Computed values

## Pt4SSe7 (P3m1), neutral H interstitial, 36-atom cell, from the pure elements
vdW-DF-C09 results
remark: doubtful: it includes the strain energy of another functional's geometry
E$_{f}$: 0.6 eV